DFT results

1. a free-standing (110) film of 8 cation layers cut from cubic (Fm-3m) HfO2, with 2 H2O taken up on each face per 36 Å² cell: PBEsol on r2SCAN+rVV10 geometries (remark: not checked against measurements) energy of the crystal that it was cut from relative to the bulk monoclinic (P21/c) phase 203.4 meV per cation
2. a free-standing (100) film of 2 cation layers cut from non-polar orthorhombic (Pbcn) ZrO2, indexed on a 5.0 × 5.6 × 5.2 Å cell, bare: r2SCAN on r2SCAN+rVV10 geometries (remark: not checked against measurements) energy of the crystal that it was cut from relative to the bulk monoclinic (P21/c) phase 125.9 meV per cation
3. a free-standing (111) film of 8 cation layers cut from polar orthorhombic (Pca21) Hf0.5Zr0.5O2, polar axis c, Hf and Zr in alternate planes, with 4 × (O replaced by 2 F) on each face per 45 Å² cell: r2SCAN+rVV10 (remark: not checked against measurements) energy of the crystal that it was cut from relative to the bulk monoclinic (P21/c) phase 38.7 meV per cation, vacuum level at the polarization's positive face minus that at its negative face -2.82 eV, change in ionisation energy from the bare film (from the bulk band edge, mean of both faces) 1.89 eV